Computed values

crystal  symmetry  functional  electron effective mass [m0]
ZnBeGe$_{2}$N$_{4}$  Pmn2$_{1}$, orthorhombic  HSE06 with spin-orbit coupling where it matters, over all directions  0.28